Al4PAs3 (space group R3m), -1% biaxial strain in the (0001) plane
functional: DFT-PBEsol
softest optical mode frequency at q = 0 (negative if unstable): 57.95 cm-1
lattice thermal conductivity (κ$_{xx}$ + κ$_{yy}$ + κ$_{zz}$)/3 at 300 K: 44.30 W/mK
in-plane (⊥ c) lattice thermal conductivity at 300 K: 48.30 W/mK
average lattice thermal conductivity of the isotopically pure crystal at 300 K: 44.30 W/mK

trigonal GaInAsSb (space group P3m1, no. 156), (11$\bar{2}$0) plane strained biaxially by +1.5%
functional: BEEF-vdW
softest optical mode frequency at q = 0 (negative if unstable): 25.51 cm-1

MnTiNbAu (space group P4mm)
functional: DFT-PBEsol
softest optical mode frequency at q = 0 (negative if unstable): 117.0 cm-1

hexagonal RhSn (space group P6$_{3}$/mmc, no. 194), at the lattice parameters of RhBi
functional: PET-OMAD-S (machine-learned potential)
softest optical mode frequency at q = 0 (negative if unstable): 103.8 cm-1

beta-cristobalite SiO2 (space group I-42d)
functional: DFT-PBEsol
remark: doubtful
softest optical mode frequency at q = 0 (negative if unstable): 125.5 cm-1
directionally averaged linear coefficient of thermal expansion (CTE) at 300 K: 11.47 ppm/°C
α$_{⊥c}$(300 K): 17.76 ppm/°C
linear thermal expansion coefficient parallel to the c axis at 300 K: -1.107 ppm/°C
measured: SiO2 (amorphous): linear thermal expansion coefficient 0.5 10⁻⁶/K (300 K); SiO2 (low quartz, P3121): linear thermal expansion coefficient 14 10⁻⁶/K (along c, 273 to 833 K); SiO2 (quartz, P3121): linear thermal expansion coefficient 14.6 10⁻⁶/K (in the basal plane, 273 to 373 K)

tetragonal HfO$_{2}$ (space group P4$_{2}$/nmc, no. 137), (100) plane strained biaxially by +1.2%
functional: DFT-r2SCAN
remark: doubtful: two programs disagree under PBEsol
softest optical mode frequency at q = 0 (negative if unstable): -63.60 cm-1

tetragonal Sr$_{2}$CaAg (space group P4mm, no. 99)
functional: SevenNet-0 (machine-learned potential)
softest optical mode frequency at q = 0 (negative if unstable): 44.19 cm-1

rhombohedral Zr$_{3}$Co$_{4}$Zn (space group R$\bar{3}$m, no. 166)
functional: MACE-MPA-0 (machine-learned potential)
softest optical mode frequency at q = 0 (negative if unstable): 91.22 cm-1

hexagonal HfPt$_{2}$Ga (space group P6$_{3}$/mmc, no. 194), (11$\bar{2}$0) plane strained biaxially by -0.75%
functional: PET-OMAD-S (machine-learned potential)
softest optical mode frequency at q = 0 (negative if unstable): 57.55 cm-1

rhombohedral Sc$_{3}$Y$_{2}$Al$_{2}$N$_{7}$ (space group R$\bar{3}$m, no. 166)
functional: PET-OMat-S (machine-learned potential)
softest optical mode frequency at q = 0 (negative if unstable): 69.52 cm-1

orthorhombic Ta$_{5}$V (space group Cmmm, no. 65), (010) plane strained biaxially by +1.5%
functional: DFT-HSE06
softest optical mode frequency at q = 0 (negative if unstable): 70.97 cm-1

tetragonal LiHf$_{2}$Ti (space group P4/mmm, no. 123)
functional: DFT-PBEsol
softest optical mode frequency at q = 0 (negative if unstable): 79.87 cm-1